Crystal	Space group	System	Theory	Remark	Surface energy per unit area [J/m^2]
LaRh2B2N	#139	(100) surface, 9.7 Å film	DFT (PBEsol)	-	2.13
Ta5W4Cu	#123	(101) surface, 12.6 Å film	r2SCAN+SOC	-	3.44
PtNi3	R-3m	(10-10) surface, 6.8 Å film	BEEF-vdW	doubtful: it includes the strain energy of another functional's geometry	1.88
ZrNiGe	#62	(001) surface, 10.9 Å film	DFT (PBEsol)	-	2.58